We ran ωB97M-V/C-PCM//B3LYP-D4 on the aqueous cleavage of the Al-O bond of [Al(OH)3-OSi(OH)3]⁻ (a cluster model of a silicate of Al) by H3PO4 (3 further explicit waters, etchant at 1 mol/L, a path on which the metal first binds the new group) (remark: this method missed its lab check; the change with temperature is unreliable; the metal has fewer neighbors than in many solids, so may react far more easily than its film; the metal may hold too few waters; ωB97M-V's barriers on metals are below measured ones; forms with a further bridge, which can be much lower, were left out) and found that its base-10 logarithm of the per-bond Eyring rate in s⁻¹ at 80 °C and an etchant concentration of 1 mol L⁻¹ is 3.8 and its base-10 logarithm of the per-bond Eyring rate in s⁻¹ at 160 °C and an etchant concentration of 1 mol L⁻¹ is 5.1.
We ran RPA@PBEsol//r2SCAN+rVV10 on TiCl4 adsorbed on hydroxylated monoclinic HfO2(-111), with 2.3 terminal OH and 2.3 bridging OH per nm² (coverage 0.76 per nm², intact) (remark: not checked against measurements; a bond of the surface opens) and found that its adsorption energy (negative if bound) is -2.23 eV.
When an O atom (bonded to 1 In and 3 Zn at 1.93 to 2.14 Å) in amorphous In-Ga-Zn oxide (In:Ga:Zn = 1:3:2) (defect-free, quenched sample 3) is calculated with DFT-r2SCAN (remark: such values missed their lab check; a learned potential made the glass), the C_Q (e²qQ/h) of ¹⁷O is -3.07 MHz and the EFG tensor asymmetry is 0.32.
When the aqueous cleavage of the Si-O bond of Si(CH3)(OH)2-OSiH3 (a cluster model of a low-k organosilicate) by water (helped by F⁻) (microsolvated by 3 extra waters, 1 mol/L etchant, associative route) is calculated with LC-ωPBE-D3(BJ)/SMD//B3LYP-D4 (remark: this method missed its lab check; a lower path may exist), the Δ‡G at 25 °C (greatest increase from the reactants or any preceding local minimum) is 106.3 kJ/mol and the base-10 logarithm of the per-bond Eyring rate in s⁻¹ at 25 °C and an etchant concentration of 1 mol L⁻¹ is -5.8.
We ran PBEsol (partly with r2SCAN force constants) + T-matrix on As on Ga's site in ZnInGaO4 (space group R3m) (ordered model, neutral) (remark: not checked against measurements; the real, disordered material conducts heat much less well) and found that its frequency of resonant phonon scattering is 2.1 THz.
When a defect pair of an interstitial O atom and an interstitial F atom (O(i)–F(i)) in zinc-blende Si0.5Ge0.5 (space group No. 216) (an ordered alloy, charge -1, atom: F with 1 Si at 1.78 Å, part of the defect) is calculated with r2SCAN ΔSCF (remark: such values missed their lab check, which had only other elements; one k-point can split like atoms by about 0.3 eV), the F 1s BE shift referenced to the F_i defect with charge -1 is 0.40 eV, the initial-state component of the F 1s XPS chemical shift, referenced to the fluorine interstitial in the -1 charge state is 0.10 eV and the F 1s XPS shift due to final-state effects (referenced to interstitial fluorine in the -1 charge state) is 0.30 eV.
When an O atom (neighbours Ga at 2.02 Å (which has 5 O), In at 2.17 Å (5 O), In at 2.19 Å (6 O), Ga at 2.27 Å (4 O); 2.37 Å from the defect) at an O vacancy (charge 0; the missing O was bonded to 3 In and 1 Ga; nearest metals Ga at 1.8 Å, In at 1.8 Å, In at 2.2 Å, In at 2.5 Å and Ga at 3.3 Å) in amorphous indium-gallium oxide (1:1 In:Ga) is calculated with DFT-r2SCAN (remark: such values missed their lab check; a learned potential made the glass), the C_Q (e²qQ/h) of ¹⁷O is 2.30 MHz and the EFG tensor asymmetry is 0.85.
When Co/Si-terminated CoSi(100) with adsorbed SiCl2I2 is calculated with rev-vdW-DF2 (remark: this method missed its lab check on binding energies; an adsorbed state has a lower form, perhaps behind a barrier), the Gibbs free energy change on adsorption (harmonic) at 200 °C and 10 Pa is -0.10 eV, the Gibbs free energy change on adsorption (harmonic) at 300 °C and 10 Pa is 0.17 eV and the Gibbs free energy change on adsorption (harmonic) at 400 °C and 10 Pa is 0.43 eV.
When the aqueous cleavage of the B-O bond of B(OH)2-OSi(OH)3 (a cluster model of borosilicate glass) by water (helped by NH4⁺) (3 further explicit waters, etchant at 1 mol/L, associative path) is calculated with LC-ωPBE-D3(BJ)/SMD//B3LYP-D4 (remark: this method missed its lab check; in ωB97M-V/SMD it lies below a neighboring minimum, so is no barrier from that side), the Gibbs free energy of the second transition state (H transfer) relative to the separated reactants at 25 °C is 44.5 kJ/mol.
When orthorhombic Ru4Si3 (ruthenium silicide) (space group No. 62) is calculated with rev-vdW-DF2, the formation energy per atom is -0.49 eV atom⁻¹.
We ran DFT-r2SCAN on an N vacancy in a stack of amorphous Ta2O5 between TiN(001) electrodes with 5.2 more O per nm² (4.3 Å inside the electrode from interface 1, at a site bonded to 6 Ti, 8.6×10¹³ per cm²) (remark: one site in one model) and found that its shortest Ti···Ti distance across the vacancy site is 3.02 Å.
We ran harmonic transition-state theory on r2SCAN+rVV10//rev-vdW-DF2 on the reaction SiBr3CH3* → SiBr3* + CH3* on Si-terminated C54-TiSi2(111) (remark: the same calculation in rev-vdW-DF2 missed its lab check on barriers) and found that its lg(k_fwd/s⁻¹) at 200 °C is -9.6, its lg(k_fwd/s⁻¹) at 300 °C is -5.5, its lg(k_fwd/s⁻¹) at 400 °C is -2.7, its log10 of the reverse reaction rate per site in s⁻¹ at unit coverages and 300 °C is -8.1 and its base-10 logarithm of the reactive sticking coefficient at 300 °C is -18.7.
We ran LAK on the O site occupied by C in a stack of amorphous SiO2 between two Mo(110) contacts with an extra 1.8 O per nm² (9.0 angstrom from the electrode's outer atomic plane at interface no. 1, inside non-crystalline SiO2, bonding partners 2 Si, 8.9×10¹³ per square centimetre) (remark: one site in one model; includes a wider rearrangement of the stack; not checked against measurements) and found that its energy of formation with respect to graphite and isolated O2 molecules, with the Fermi level set by the electrode is 7.87 eV.
When the band of the Ge-N stretch of NH2 bonded to Ge (mixed with the wag of NH2 bonded to Ge; the higher in wavenumber of 2 such; one mode per cell) at the reacting site after the step NH3(g) → NH2* + H* (at the two atoms of one dimer (bare Ge and bare Ge)) on otherwise H-covered Si(001)-2×1 (2.4 nm² cell) is calculated with r2SCAN+rVV10 (remark: not checked against measurements; this method's intensities are noisy on Si and Ge, and weak ones by twofold or more; the product may have lower forms), the out-of-plane IR intensity per cell is 0.2 km/mol.
We ran r2SCAN-D4//ωB97X-D3(BJ) on gaseous 1,3,5-C6H3F3 (name: 1,3,5-trifluorobenzene) (remark: this method's mean absolute error is over its lab check's limit) and found that its first vertical ionization energy is 9.55 eV.
We ran RPBE on rescaled PBEsol geometries on the (433) surface plane of cubic Mo (space group No. 229) (unreconstructed (211) vicinal) (remark: not checked against measurements) and found that its electron work function is 3.77 eV. Experimentally, Mo (Im-3m) has a work function of 4.3 eV (clean surface).
When one Au atom on suspended single-layer 1T-SnS2 with a closest-spaced pair of V_S, one per face is calculated with RPBE on r2SCAN+rVV10 geometries (remark: not checked against measurements; leaving the opening costs more), the permeation barrier across the sheet, referenced to the landing site is 0.94 eV.
We ran HISS on H_i near the a-Al2O3/a-SiO2 interface (2.5 Å inside a-Al2O3 from interface 2, coordinated by 1 O (q = +1) or 2 Al (q = -1), EF = EV of a-Al2O3, H2 molecule reference) (remark: one site in one model; not checked against measurements) and found that its E^f (q = 0) is 2.60 eV and its E^f (q = -1) is 5.26 eV.
We ran r2SCAN-D4/SMD//B3LYP-D4 on the cleavage of the Si–N bond of the silicon nitride cluster model Si(NH2)2(OH)-NHSiH3 by H2SO4 in aqueous solution (3 more waters included explicitly, 1 mol dm⁻³ etchant with its components already associated, proceeds associatively) (remark: this method missed its lab check; the change with temperature is unreliable; probably overstates the barrier, as another protonated group would leave first; ωB97M-V's Si-N barriers are far below those from measured etch rates) and found that its per-bond log10 TST rate (rate in s⁻¹) for 1 M preassociated etchant at T = 80 °C is 6.7 and its per-bond log10 TST rate (rate in s⁻¹) for 1 M preassociated etchant at T = 160 °C is 7.8.
When an additional Cl atom in a-Ti35Si22N43 (in one cell, at the highest saddle of the easiest endless path, with nearby atoms Ti 2.37, Ti 2.38, N 2.42, N 2.42, Ti 2.44, N 2.49, Ti 2.55 Å away) is calculated with DFT-r2SCAN (remark: a learned potential made the glass; no mode is imaginary here, as the unstable one also moves the host), the vibrational frequency ν_min of Cl (lowest of 3 modes, fixed host) is 211 cm^-1, the ν2 of Cl (fixed host, ν1 ≤ ν2 ≤ ν3) is 326 cm^-1 and the wavenumber of the highest of three localised chlorine modes in a rigid host is 363 cm^-1.
We ran harmonic transition-state theory on RPBE//rev-vdW-DF2 on the reaction CHC(O)O* → CO2* + CH* on Rh(111) and found that its lg(k_fwd/s⁻¹) at 200 °C is 8.6, its lg(k_fwd/s⁻¹) at 300 °C is 9.4, its lg(k_fwd/s⁻¹) at 400 °C is 9.9 and its log10 of the reverse reaction rate per site in s⁻¹ at unit coverages and 300 °C is -1.9.
When the gas-phase reaction NbBr3 → NbBr2 + Br is calculated with rev-vdW-DF2//PBE0-D3(BJ) (remark: not checked against measurements), the enthalpy of reaction at 298 K is 372.7 kJ/mol.
We ran PBE0-D3(BJ)/SMD//B3LYP-D4 on H2SO4-mediated Si–O bond hydrolysis in Si(OSiH3)2F–OSiH3 (SiO2 cluster model) in water (3 more waters included explicitly, 1 mol dm⁻³ etchant with its components already associated, proceeds associatively) (remark: this method missed its lab check) and found that its free energy of the product complex with respect to the isolated reactants at 25 °C is 39.5 kJ/mol.
We ran B2GP-PLYP-D3(BJ)//ωB97X-D3(BJ) on gas-phase negative ion formation via e⁻ + FeOF → FeF⁻ + O (remark: not checked against measurements; a ground state's spin is unsure) and found that its thermodynamic energy threshold E_thr at 0 K is 3.10 eV.